InSc₂YN₄ (P2/m); r2SCAN+D3(BJ) (remark: doubtful); mean electronic relative permittivity 8.565
NbSiC₂ (P3m1); PET-OMAD-S (machine-learned potential) (remark: without LO-TO splitting); top optical phonon 818 cm⁻¹